Computed values

| compound | space group | case | method | result |
|---|---|---|---|---|
| Ni3S2 | - | (10-11) film, about 8 Å thick | PBEsol | D(E) averaged from about 0.2 eV below to about 0.2 eV above EF 0.561 states/eV per atom |
| Mo2W2NbC5 | #156 | neutral carbon vacancy (next to 6 Mo), 40 atoms per supercell | r²SCAN | mean radial displacement of the defect's first coordination shell (positive outward) 0.025 Å; maximum host-atom displacement Δr_max 0.043 Å |
| Al2TaSc | #31 | (100) surface plane, 3.8 Å thick layer | PBE | WF 3.82 eV |
| SiCO4 | #20 | (110) surface plane, 13.3 Å thick layer | PBEsol | ionisation energy 8.62 eV |